Calculated properties

Ga$_{3}$InSb$_{4}$ (P$\bar{4}$3m, No. 215), interstitial In ($\mathrm{In_{i}}$) diffusion, ion charge: 3, path: the easiest
functional: r2SCAN+rVV10 on a learned potential's paths
barrier height for migration: 0.64 eV

3C-silicon carbide, interstitial B ($\mathrm{B_{i}}$) diffusion, q=+1
functional: r2SCAN
remark: The lowest form's or the saddle's largest moves, in the smaller cell and then in HSE06, add up to over 0.8 Å, so HSE06's value is less sure; this method missed its lab check
migration energy barrier for 3D percolation: 1.03 eV

germanium (Ge), interstitial Mg ($\mathrm{Mg_{i}}$) diffusion, q=+2
functional: r2SCAN
migration energy (E$_{m}$) for three-dimensional transport: 0.78 eV

zinc telluride (ZnTe), interstitial Hf ($\mathrm{Hf_{i}}$) diffusion, q=+1, unpaired electrons: 3
functional: r2SCAN
remark: The search reached its limit of time before it had tried every likely hop, so a lower path is likelier than usual; If the spin changes on the way, to 1 unpaired electrons, the barrier in r2SCAN could be as low as 0.99 eV; this method missed its lab check
migration energy barrier for 3D percolation: 1.61 eV

Sc$_{5}$Ge$_{2}$Te$_{2}$ (Cmce, No. 64), Sc vacancy migration, path: the easiest
functional: r2SCAN on a learned potential's paths
barrier height for migration: 1.70 eV

tetragonal tin monoxide, interstitial vanadium diffusion, q=+3
functional: HSE06
remark: The search reached its limit of time before it had tried every likely hop, so a lower path is likelier than usual; r2SCAN's barrier changed by +0.93 eV from the smaller supercell to the larger, so it may not be converged in the cell's size; The lowest form's or the saddle's largest moves, in the smaller cell and then in HSE06, add up to over 0.8 Å, so HSE06's value is less sure
barrier to migration along the (0 0 1) plane: 1.33 eV

ZnSe, He migration by the interstitial mechanism, zinc-blende, charge 0
functional: CCSD(T) embedded in RPA+
remark: this method missed its lab check
migration energy barrier for 3D percolation: 0.66 eV

titanium nitride (TiN), interstitial H ($\mathrm{H_{i}}$) diffusion
functional: r2SCAN
migration energy (E$_{m}$) for three-dimensional transport: 0.43 eV

bixbyite indium(III) oxide, In-vacancy-assisted migration of In-site Ca, q=-4
functional: HSE06
remark: The guest and the vacancy have formal charges of one sign, so they may repel, and be kept together only by the definition
migration energy (E$_{m}$) for three-dimensional transport: 2.11 eV
highest TS energy among impurity hops: 1.86 eV

Co (P63/mmc), Si migration by the vacancy mechanism, hcp, on Co's site, paired with a vacancy of Co
functional: r2SCAN
remark: In r2SCAN this host's supercell distorts by itself, as its close-packed layers shift by about 0.02 Å into pairs, which gains about 0.3 eV
barrier to migration along the (0 0 1) plane: 0.75 eV
highest TS energy among impurity hops: 0.75 eV
upper limit of the migration energy for three-dimensional diffusion: 0.81 eV
activation energy of the diffusion coefficient: 2.45 eV

silicon (Si), interstitial B ($\mathrm{B_{i}}$) diffusion, q=-1
functional: RPA+ on r2SCAN's orbitals
remark: r2SCAN's gap at that k-point is only 0.32 eV in one structure, and the RPA is unsure at small gaps
migration energy barrier for 3D percolation: 0.53 eV

ZrO2 (P21/c), As migration by the interstitial mechanism, monoclinic, charge +5
functional: r2SCAN
migration barrier along [1 0 1]: 2.65 eV
upper limit of the migration energy for three-dimensional diffusion: 2.91 eV

α-quartz germania, interstitial Fe ($\mathrm{Fe_{i}}$) diffusion, q=+3, unpaired electrons: 5
functional: HSE06
migration barrier along [0 0 1]: 0.37 eV

zircon-type ZrSiO$_{4}$, interstitial Ru ($\mathrm{Ru_{i}}$) diffusion, q=+2
functional: HSE06
remark: At the highest saddle the closed shell isn't the lowest electronic state; If the spin changes on the way, to 2 unpaired electrons, the barrier in r2SCAN could be as low as 1.82 eV; If the spin changes on the way, to 2 unpaired electrons, the barrier in HSE06 could be as low as 1.93 eV
migration barrier along [0 0 1]: 2.09 eV

Sc2O3, Sn migration by the vacancy mechanism, bixbyite, on Sc's site, paired with a vacancy of Sc, charge -2
functional: RPA+ on HSE06's orbitals
remark: r2SCAN's value in the smaller cell, where this and the later corrections are taken, differs from the larger cell's by 0.20 eV; this method missed its lab check
migration energy barrier for 3D percolation: 2.92 eV

rhombohedral LAO, interstitial Ta ($\mathrm{Ta_{i}}$) diffusion, q=+2, unpaired electrons: 1
functional: r2SCAN
migration energy (E$_{m}$) for three-dimensional transport: 1.37 eV

rhombohedral yttrium oxyfluoride, interstitial N ($\mathrm{N_{i}}$) diffusion, q=-3
functional: r2SCAN
remark: In r2SCAN a form with the displaced host atom further from the guest, or the host further rearranged, lies up to 0.5 eV below the lowest compact form; In r2SCAN the search met a form with two or more host atoms on other elements' sites, 1.3 eV under the path's top
barrier to migration along the (0 0 1) plane: 2.26 eV
upper limit of the migration energy for three-dimensional diffusion: 2.98 eV

β-silicon nitride, interstitial Au ($\mathrm{Au_{i}}$) diffusion, q=+1
functional: HSE06
migration barrier along [0 0 1]: 0.22 eV

CsCl-type cesium bromide, Br vacancy migration, q=+1
functional: RPA+ on HSE06's orbitals
remark: not checked against measurements
single-hop diffusion barrier at the shortest hop distance of 4.33 Å: 0.35 eV

anatase titanium dioxide, interstitial Cl ($\mathrm{Cl_{i}}$) diffusion, q=+1
functional: CCSD(T) embedded in RPA+
remark: this method missed its lab check
hopping barrier within the (0 0 1) plane: 1.11 eV

bixbyite yttria, interstitial K ($\mathrm{K_{i}}$) diffusion, q=+1
functional: r2SCAN
migration energy (E$_{m}$) for three-dimensional transport: 1.57 eV

ordered zinc-blende SiGe, interstitial Cu ($\mathrm{Cu_{i}}$) diffusion, q=+1
functional: r2SCAN
remark: The lowest form's or the saddle's largest moves, in the smaller cell and then in HSE06, add up to over 0.8 Å, so HSE06's value is less sure
migration energy barrier for 3D percolation: 0.18 eV

polar orthorhombic hafnia, Hf-vacancy-assisted migration of Hf-site Al, q=-5
functional: HSE06
remark: The guest and the vacancy have formal charges of one sign, so they may repel, and be kept together only by the definition; this method missed its lab check
migration barrier along [0 0 1]: 2.29 eV

cadmium telluride (CdTe), Te-vacancy-assisted migration of Te-site Cl, q=+1
functional: RPA+ on HSE06's orbitals
remark: The lowest form's or the saddle's largest moves, in the smaller cell and then in HSE06, add up to over 0.8 Å, so HSE06's value is less sure; this method missed its lab check
migration energy barrier for 3D percolation: 1.57 eV